Formula & Theory & Remark & Result \\
\hline
single F adatom on bare CoSi2(111), ending in a Si-Co-Si trilayer & r2SCAN+rVV10 & this method missed its lab check on barriers & ΔE$_{hop}$, easy direction 1.294 eV \\
W/Ag(111) (single adatom, 1.5% biaxial compression) & RPBE & not checked against measurements & ΔE$_{hop}$, easy direction 0.024 eV \\
one Mn adatom on strained Pt(111) (ε$_{xx}$ = ε$_{yy}$ = +3%) & RPBE & not checked against measurements & ΔE$_{hop}$, easy direction 0.139 eV \\
Hf adatom on bare AlN(10$\bar{1}$0) & HSE06//r2SCAN+rVV10 & the same calculation in r2SCAN+rVV10 missed its lab check on barriers; the adatom is metastable, as it's lower once it enters or rearranges the surface & ΔE$_{hop}$, easy direction 0.990 eV; second-lowest directional hopping barrier for surface diffusion 3.158 eV \\
single Y adatom on monolayer MoTe$_2$ & r2SCAN+rVV10 & this method missed its lab check on barriers & ΔE$_{hop}$, easy direction 0.399 eV \\
isolated Pb adatom on a 1T-PtSe$_2$ monolayer & rev-vdW-DF2 & the same calculation in r2SCAN+rVV10 missed its lab check on barriers & ΔE$_{hop}$, easy direction 0.127 eV \\
a single Ag adatom on Cu(111) under 3% of biaxial compression & RPBE & not checked against measurements & ΔE$_{hop}$, easy direction 0.026 eV \\
single Cu adatom on Ge(100)-(2×1):H (1 H per Ge dimer atom) & rev-vdW-DF2 & the same calculation in r2SCAN+rVV10 missed its lab check on barriers; the adatom is metastable, as it's lower once it enters or rearranges the surface; it may sink or react before it hops & ΔE$_{hop}$, easy direction 0.621 eV; second-lowest directional hopping barrier for surface diffusion 0.816 eV \\
one Hf adatom on O/TiN(111) (θ_O = 1 ML, O on the sites of the next N layer) & r2SCAN+rVV10 & this method missed its lab check on barriers; an idealized termination & ΔE$_{hop}$, easy direction 1.225 eV \\
single Mo adatom on Al(111) with 0.25 ML Cu substituted into the top layer & RPBE & not checked against measurements; the adatom is metastable, as it's lower once it enters or rearranges the surface; it may sink or react before it hops; the adatom is partly embedded, or the surface buckles under it; functionals disagree on its spin; the added element's arrangement is assumed & ΔE$_{hop}$, easy direction 1.116 eV; adatom–substrate atom exchange barrier 0.045 eV \\
single Ag adatom on monolayer h-BN under 1.5% of biaxial tension & r2SCAN+rVV10 & this method missed its lab check on barriers & ΔE$_{hop}$, easy direction 0.004 eV \\
O adatom on bare GaAs(110) & rev-vdW-DF2 & the same calculation in r2SCAN+rVV10 missed its lab check on barriers; the saddle lies beneath the surface & ΔE$_{hop}$, easy direction 1.664 eV; second-lowest directional hopping barrier for surface diffusion 1.835 eV \\
one Ag adatom on strained Ru(0001) (ε$_{xx}$ = ε$_{yy}$ = +1.5%) & GGA-PBEsol & not checked against measurements & ΔE$_{hop}$, easy direction 0.081 eV \\
a single Sb adatom on Rh(100) & RPBE & the same calculation in r2SCAN+rVV10 missed its lab check on barriers & ΔE$_{hop}$, easy direction 0.943 eV; adatom–substrate atom exchange barrier 1.438 eV \\
one adsorbed Sb atom on an Ir(111) substrate & RPBE & the same calculation in r2SCAN+rVV10 missed its lab check on barriers & ΔE$_{hop}$, easy direction 0.287 eV \\
vanadium adatom on hafnium (0001) & GGA-PBEsol & the same calculation in r2SCAN+rVV10 missed its lab check on barriers & ΔE$_{hop}$, easy direction 0.015 eV \\
one Ta adatom on strained Co(0001) (ε$_{xx}$ = ε$_{yy}$ = +1.5%) & r2SCAN+rVV10 & not checked against measurements & ΔE$_{hop}$, easy direction 0.267 eV \\
isolated Sb adatom on a 1T-HfS$_2$ monolayer & GGA-PBEsol & the same calculation in r2SCAN+rVV10 missed its lab check on barriers; assumes that the spin changes freely along the path & ΔE$_{hop}$, easy direction 0.359 eV \\
single Ru adatom on monolayer MoSe$_2$ & r2SCAN+rVV10 & this method missed its lab check on barriers & ΔE$_{hop}$, easy direction 0.962 eV \\
one adsorbed Co atom on an Ni(100) substrate & RPBE & the same calculation in r2SCAN+rVV10 missed its lab check on barriers & ΔE$_{hop}$, easy direction 0.746 eV; adatom–substrate atom exchange barrier 0.981 eV \\
single Sb adatom on clean NiSi(010) (Pnma setting with b as the shortest axis) & r2SCAN+rVV10 & this method missed its lab check on barriers; probably depends on the cell's size; the thin slab distorts; the surface is metastable, as it has a lower form & ΔE$_{hop}$, easy direction 0.529 eV; second-lowest directional hopping barrier for surface diffusion 0.774 eV \\
Cr_1 on bare monoclinic ZrO$_2$($\bar{1}$11) & rev-vdW-DF2 & the same calculation in r2SCAN+rVV10 missed its lab check on barriers; assumes that the spin changes freely along the path & ΔE$_{hop}$, easy direction 0.873 eV \\
single Ge adatom on Si(100)-(2×1):H (1 H per Si dimer atom) & rev-vdW-DF2 & the same calculation in r2SCAN+rVV10 missed its lab check on barriers & ΔE$_{hop}$, easy direction 1.097 eV; second-lowest directional hopping barrier for surface diffusion 1.235 eV \\
Os/θ-TaN(0001) (single adatom, clean Ta-terminated surface) & rev-vdW-DF2 & the same calculation in r2SCAN+rVV10 missed its lab check on barriers & ΔE$_{hop}$, easy direction 0.512 eV \\